C14H24Si2 in No. 12 (at 1 GPa) was studied in r2SCAN+D3(BJ) (remark: doubtful), where its directional harmonic mean hole mass ⟨1/m_h*⟩⁻¹ equals 2.381 m_0. Within HSE06, SnGeSi6 in No. 82 ((100) in-plane biaxial strain of +2.4%) is found to have an average electron effective mass of 0.26 m_0. C5H3ClN2O2 in No. 1 (at 4 GPa) was studied in TASK, where its average electron effective mass equals 1.91 m_0. NiCo3Ge3Si in No. 146 ((10-10) in-plane biaxial strain of -0.8%) was studied in r²SCAN, where its lattice parameter c equals 7.795 angstrom, its mass density equals 8.583 g/cm3, its average nearest-neighbor distance equals 2.341 angstrom, its shortest Ge–neighbor distance in the first coordination shell equals 2.350 angstrom, its longest Ge bond length in the first coordination shell equals 2.863 angstrom and its strain along the (10-10) plane normal equals 0.651 %. Within MACE-MPA-0 (machine-learned potential), Sr2MgIn3 in No. 8 is found to have a heat of formation of -0.4 eV/atom. Within SevenNet-l3i5 (machine-learned potential), Ag2Cu5 in No. 139 (starting from the Immm structure) is found to have a mean atomic volume of 14 Å^3/atom. Pr2Zr2O5S2 in No. 139 (at 7.5 GPa) was studied in PBEsol+SOC, where its maximum spin magnetic moment on a single atom equals 1.837 Bohr magnetons and its maximum absolute site-resolved orbital moment m_orb equals 1.907 Bohr magnetons. Within TM, ReFeCoGe in No. 216 is found to have a calculated band gap of 0.0 eV.